According to r2SCAN meta-GGA, Ba2V2O7 (space group #12) has a nearest-neighbour V–O distance of 1.68 Å and a nearest-neighbour Ba–O distance of 2.67 Å.
At the r2SCAN meta-GGA level, LiPaF6 (space group #148) shows a nearest-neighbour Li–F distance of 2.01 Å and a nearest-neighbour Pa–F distance of 2.11 Å.
At the r2SCAN+rVV10 level, Tl3La2CeTe6 (space group #12) shows a nearest-neighbour Ce–Te distance of 3.20 Å, a nearest-neighbour La–Te distance of 3.23 Å and a nearest-neighbour Tl–Te distance of 3.46 Å.
According to r2SCAN+rVV10, Tl2LaCeSe4 (space group #10) has a nearest-neighbour Ce–Se distance of 2.99 Å, a nearest-neighbour La–Se distance of 3.01 Å and a nearest-neighbour Tl–Se distance of 3.32 Å.
At the r2SCAN meta-GGA level, Ni4Pt (space group I4/m) shows a shortest Ni–Ni distance of 2.47 Å and a nearest-neighbour Ni–Pt distance of 2.55 Å.
At the r2SCAN meta-GGA level, Sr5GaGe2 (space group I4/mcm) shows a shortest Ge–Ge distance of 2.61 Å, a nearest-neighbour Sr–Ge distance of 3.29 Å and a nearest-neighbour Sr–Ga distance of 3.53 Å.
According to r2SCAN+rVV10, Rb3NpV2Se6 (space group #12) has a nearest-neighbour V–Se distance of 2.65 Å, a nearest-neighbour Np–Se distance of 2.83 Å and a nearest-neighbour Rb–Se distance of 3.29 Å.
According to r2SCAN meta-GGA, Ba3Ga4Si2 (space group C2/m) has a shortest Ga–Ga distance of 2.47 Å, a nearest-neighbour Ga–Si distance of 2.48 Å, a nearest-neighbour Ba–Ga distance of 3.54 Å and a nearest-neighbour Ba–Si distance of 3.54 Å.
According to r2SCAN meta-GGA, Ra4Au3 (space group #12) has a nearest-neighbour Ra–Au distance of 3.36 Å.
At the r2SCAN+U level, CsFe2P5O16 (space group #7) shows a nearest-neighbour P–O distance of 1.48 Å, a nearest-neighbour Fe–O distance of 1.93 Å and a nearest-neighbour Cs–O distance of 3.14 Å.
According to r2SCAN meta-GGA, NaScB2O5 (space group #14) has a nearest-neighbour B–O distance of 1.34 Å, a nearest-neighbour Sc–O distance of 2.03 Å and a nearest-neighbour Na–O distance of 2.33 Å.
At the r2SCAN meta-GGA level, Ca3MgCu2 (space group #12) shows a shortest Cu–Cu distance of 2.45 Å, a nearest-neighbour Mg–Cu distance of 2.72 Å and a nearest-neighbour Ca–Cu distance of 2.93 Å.
According to r2SCAN meta-GGA, NbNiRu2 (space group #123) has a nearest-neighbour Nb–Ru distance of 2.67 Å and a nearest-neighbour Ni–Ru distance of 2.67 Å.
According to r2SCAN meta-GGA, Ca2FeAgN (space group #123) has a nearest-neighbour Fe–N distance of 1.83 Å, a nearest-neighbour Ca–N distance of 2.53 Å and a nearest-neighbour Ca–Ag distance of 3.12 Å.
At the r2SCAN+rVV10 level, CsNpTe2Cl (space group #11) shows a nearest-neighbour Np–Cl distance of 2.59 Å, a nearest-neighbour Np–Te distance of 3.00 Å and a nearest-neighbour Cs–Cl distance of 3.37 Å.
At the r2SCAN meta-GGA level, Sr2Cu4InGa3 (space group #115) shows a nearest-neighbour Cu–Ga distance of 2.46 Å, a nearest-neighbour Cu–In distance of 2.63 Å and a nearest-neighbour Sr–Cu distance of 3.30 Å.